compound & system & functional & remark & result \\
\hline
amorphous indium-gallium oxide (2:1 In:Ga) & metal with the most spin at an O vacancy (charge +1) & DFT (r2SCAN) & not checked against measurements; a learned potential made the glass; this method's Ga and In couplings were 30 to 70% too small in two measured radicals; the isotropic part lacks core polarization; such forms are almost never the stable ones; most sites may ionize in a larger cell; some sites ionize in HSE06 & average isotropic hyperfine coupling of gallium-69 over 7 sites where that is Ga 1698 MHz; lowest isotropic hyperfine coupling of gallium-69 over 7 sites where that is Ga 1161 MHz; maximum isotropic ⁶⁹Ga HFC over 7 sites where that is Ga 2562 MHz; 1σ scatter of the ⁶⁹Ga Fermi contact term A$_{iso}$ across 7 sites where that is Ga 507 MHz \\
amorphous oxide with a metal composition of In:Ga:Zn = 1:1:2 & metal with the most spin at an O vacancy (charge +1) & LAK on r²SCAN geometries & not checked against measurements; a learned potential made the glass; the isotropic part lacks core polarization; such forms are almost never the stable ones; some sites may ionize in a larger cell; some sites aren't minima in HSE06 & average isotropic hyperfine coupling of gallium-69 over 18 sites where that is Ga 1400 MHz; lowest isotropic hyperfine coupling of gallium-69 over 18 sites where that is Ga 760 MHz; maximum isotropic ⁶⁹Ga HFC over 18 sites where that is Ga 2077 MHz; 1σ scatter of the ⁶⁹Ga Fermi contact term A$_{iso}$ across 18 sites where that is Ga 433 MHz \\
amorphous InGaZnO$_4$ & Ga atom (neighbours O at 1.77, 1.83 and 1.88 Å; nearest metal In at 2.85 Å; 2.5 Å from the defect) at an O vacancy holding one H (charge 0; as H on metal; the missing O was bonded to 1 In, 1 Ga and 2 Zn; nearest metals Zn at 2.0 Å, Zn at 2.0 Å, Ga at 2.5 Å, In at 2.6 Å and Ga at 3.3 Å) & LAK on r²SCAN geometries & not checked against measurements; a learned potential made the glass; the isotropic part lacks core polarization; this form is never the stable one in HSE06 & Fermi contact term of the ⁶⁹Ga nucleus 392 MHz; principal hyperfine parameter A$_{ii}$(⁶⁹Ga), smallest by absolute value 346 MHz; intermediate-magnitude ⁶⁹Ga A-tensor principal component 349 MHz; principal ⁶⁹Ga HFCC (largest in magnitude) 480 MHz \\
amorphous oxide with a metal composition of In:Ga:Zn = 1:4:1 & Ga atom (neighbours O at 1.81, 1.86, 1.86 and 1.88 Å; nearest metal Ga at 3.00 Å; 4.4 Å from the defect) at an O vacancy (charge +1; the missing O was bonded to 2 Ga and 1 Zn; nearest metals Ga at 1.7 Å, Ga at 2.5 Å, Zn at 2.6 Å, Ga at 2.9 Å and Ga at 3.5 Å) & HSE06 on r²SCAN geometries & not checked against measurements; a learned potential made the glass; it may ionize in a larger cell; this method's Ga and In couplings were 30 to 70% too small in two measured radicals; the isotropic part lacks core polarization; this form is never the stable one in HSE06 & Fermi contact term of the ⁶⁹Ga nucleus 182 MHz; principal hyperfine parameter A$_{ii}$(⁶⁹Ga), smallest by absolute value 177 MHz; intermediate-magnitude ⁶⁹Ga A-tensor principal component 177 MHz; principal ⁶⁹Ga HFCC (largest in magnitude) 192 MHz \\
amorphous oxide with a metal composition of In:Ga:Zn = 2:1:2 & Ga atom (neighbours O at 1.83, 1.87 and 1.88 Å; H at 1.61 Å; nearest metal In at 3.01 Å; 1.61 Å from the defect) at an O vacancy holding one H (charge 0; as H on metal; the missing O was bonded to 2 Ga and 1 Zn; nearest metals Ga at 1.7 Å, Zn at 1.9 Å, Ga at 2.3 Å, Zn at 3.0 Å and In at 3.4 Å) & DFT (r2SCAN) & not checked against measurements; a learned potential made the glass; it may ionize in a larger cell; this method's Ga and In couplings were 30 to 70% too small in two measured radicals; the isotropic part lacks core polarization; this form is never the stable one in HSE06 & Fermi contact term of the ⁶⁹Ga nucleus -22.5 MHz; principal hyperfine parameter A$_{ii}$(⁶⁹Ga), smallest by absolute value -9.2 MHz; intermediate-magnitude ⁶⁹Ga A-tensor principal component -28.0 MHz; principal ⁶⁹Ga HFCC (largest in magnitude) -30.3 MHz \\
amorphous Ga2O3 & Ga atom (neighbours O at 1.82, 1.87, 1.97 and 1.98 Å; nearest metal Ga at 2.67 Å; 3.84 Å from the defect) at an O vacancy (charge +1; the missing O was bonded to 3 Ga; nearest metals Ga at 1.9 Å, Ga at 2.2 Å, Ga at 3.1 Å, Ga at 3.1 Å and Ga at 3.2 Å) & LAK on r²SCAN geometries & not checked against measurements; a learned potential made the glass; the isotropic part lacks core polarization; this form is never the stable one in HSE06 & Fermi contact term of the ⁶⁹Ga nucleus 739 MHz; principal hyperfine parameter A$_{ii}$(⁶⁹Ga), smallest by absolute value 702 MHz; intermediate-magnitude ⁶⁹Ga A-tensor principal component 704 MHz; principal ⁶⁹Ga HFCC (largest in magnitude) 811 MHz \\
amorphous oxide with a metal composition of In:Ga:Zn = 1:2:1 & Ga atom (neighbours O at 1.80, 1.85 and 1.86 Å; nearest metal Zn at 2.81 Å; 1.59 Å from the defect) with the most spin in its sphere at an O vacancy with one H 2.0 Å away (charge 0; as H on metal; the missing O was bonded to 2 Ga and 1 Zn; the metals nearest to the vacant site are Ga at 1.6 Å, Zn at 2.1 Å, Ga at 2.3 Å, Ga at 3.1 Å and Zn at 3.1 Å) & DFT (r2SCAN) & not checked against measurements; a learned potential made the glass; this method's Ga and In couplings were 30 to 70% too small in two measured radicals; the isotropic part lacks core polarization; this form is never the stable one in HSE06 & Fermi contact term of the ⁶⁹Ga nucleus 1445 MHz; principal hyperfine parameter A$_{ii}$(⁶⁹Ga), smallest by absolute value 1372 MHz; intermediate-magnitude ⁶⁹Ga A-tensor principal component 1375 MHz; principal ⁶⁹Ga HFCC (largest in magnitude) 1588 MHz \\
amorphous Ga-Zn oxide (Ga:Zn = 5:1) & Ga atom (neighbours O at 1.81, 1.84 and 1.86 Å; nearest metal Ga at 2.73 Å; 1.86 Å from the defect) with the most spin in its sphere at an O vacancy with one H 2.2 Å away (charge 0; as H on metal; the missing O was bonded to 2 Ga and 1 Zn; the metals nearest to the vacant site are Ga at 1.8 Å, Ga at 2.0 Å, Zn at 2.4 Å, Ga at 3.1 Å and Ga at 3.1 Å) & LAK on r²SCAN geometries & not checked against measurements; a learned potential made the glass; the isotropic part lacks core polarization; this form is never the stable one in HSE06 & Fermi contact term of the ⁶⁹Ga nucleus 958 MHz; principal hyperfine parameter A$_{ii}$(⁶⁹Ga), smallest by absolute value 890 MHz; intermediate-magnitude ⁶⁹Ga A-tensor principal component 894 MHz; principal ⁶⁹Ga HFCC (largest in magnitude) 1091 MHz \\
amorphous oxide with a metal composition of In:Ga:Zn = 1:3:2 & Ga atom (neighbours O at 1.82, 1.85, 1.85 and 1.92 Å; nearest metal In at 3.01 Å; 4.56 Å from the defect) at an O vacancy with one H 2.4 Å away (charge 0; as H on metal; the missing O was bonded to 2 In, 1 Ga and 1 Zn; the metals nearest to the vacant site are In at 2.0 Å, In at 2.1 Å, Ga at 2.2 Å, Zn at 2.5 Å and Zn at 3.6 Å) & DFT (r2SCAN) & not checked against measurements; a learned potential made the glass; this method's Ga and In couplings were 30 to 70% too small in two measured radicals; the isotropic part lacks core polarization; this form is never the stable one in HSE06 & Fermi contact term of the ⁶⁹Ga nucleus 131 MHz; principal hyperfine parameter A$_{ii}$(⁶⁹Ga), smallest by absolute value 125 MHz; intermediate-magnitude ⁶⁹Ga A-tensor principal component 125 MHz; principal ⁶⁹Ga HFCC (largest in magnitude) 143 MHz \\
amorphous indium-gallium oxide (3:1 In:Ga) & Ga atom (neighbours O at 1.82, 1.82 and 1.95 Å; nearest metal In at 3.05 Å; 1.74 Å from the defect) with the most spin in its sphere at an O vacancy (charge +1; the missing O was bonded to 2 In and 1 Ga; nearest metals Ga at 1.7 Å, In at 2.3 Å, In at 2.4 Å, In at 3.1 Å and Ga at 3.5 Å) & LAK on r²SCAN geometries & not checked against measurements; a learned potential made the glass; the isotropic part lacks core polarization; this form is never the stable one in HSE06 & Fermi contact term of the ⁶⁹Ga nucleus 1808 MHz; principal hyperfine parameter A$_{ii}$(⁶⁹Ga), smallest by absolute value 1734 MHz; intermediate-magnitude ⁶⁹Ga A-tensor principal component 1736 MHz; principal ⁶⁹Ga HFCC (largest in magnitude) 1954 MHz \\
amorphous indium-gallium oxide (1:5 In:Ga) & Ga atom (neighbours O at 1.86, 1.88, 1.90, 1.97 and 2.00 Å; nearest metal Ga at 2.85 Å; 5.46 Å from the defect) at an O vacancy (charge +1; the missing O was bonded to 1 In and 2 Ga; nearest metals In at 2.1 Å, Ga at 2.2 Å, Ga at 2.4 Å, Ga at 2.8 Å and Ga at 2.8 Å) & DFT (r2SCAN) & not checked against measurements; a learned potential made the glass; this method's Ga and In couplings were 30 to 70% too small in two measured radicals; the isotropic part lacks core polarization; this form is never the stable one in HSE06 & Fermi contact term of the ⁶⁹Ga nucleus 49.7 MHz; principal hyperfine parameter A$_{ii}$(⁶⁹Ga), smallest by absolute value 47.4 MHz; intermediate-magnitude ⁶⁹Ga A-tensor principal component 47.7 MHz; principal ⁶⁹Ga HFCC (largest in magnitude) 54.0 MHz \\
amorphous oxide with a metal composition of In:Ga:Zn = 2:1:1 & Ga atom (neighbours O at 1.84, 1.92, 1.92 and 2.13 Å; H at 1.70 Å; nearest metal Zn at 3.08 Å; 1.69 Å from the defect) at an O vacancy holding one H (charge 0; as H on metal; the missing O was bonded to 1 In, 1 Ga and 1 Zn; nearest metals Ga at 1.7 Å, Zn at 1.9 Å, In at 2.5 Å, In at 3.7 Å and In at 3.9 Å) & HSE06 on r²SCAN geometries & not checked against measurements; a learned potential made the glass; it may ionize in a larger cell; this method's Ga and In couplings were 30 to 70% too small in two measured radicals; the isotropic part lacks core polarization; this form is never the stable one in HSE06 & Fermi contact term of the ⁶⁹Ga nucleus 286 MHz; principal hyperfine parameter A$_{ii}$(⁶⁹Ga), smallest by absolute value 272 MHz; intermediate-magnitude ⁶⁹Ga A-tensor principal component 273 MHz; principal ⁶⁹Ga HFCC (largest in magnitude) 312 MHz \\